Computed values

The etch step (*O)2SiF2 + Cl(g) → (*O)SiClF2 + *O• (Cl• breaking the Si-O back bond, from the Si side; once the site has reacted with 1 HF) on F-covered amorphous SiO2 (4.1 F atoms/nm²) (bonded neighbors of one Si in the initial state: F (1.56 Å), F (1.57 Å), O (1.60 Å), O (1.60 Å), lateral cell area 1.45 nm²) was studied in r2SCAN+rVV10 (remark: this method missed its lab check on barriers; one patch of a glass that a learned potential made; one site of one small amorphous model; semilocal DFT tends to lower or remove radicals' barriers; the surface is metastable, as it has a lower form), where its reaction barrier with respect to the adsorbed reactant equals 1.28 eV and its effective barrier, defined as the largest rise from any state to a later state equals 1.28 eV.